NaSrP (P4/nmm, no. 129) by DFT-r2SCAN -> relative energy of the half-Heusler form -9 meV per atom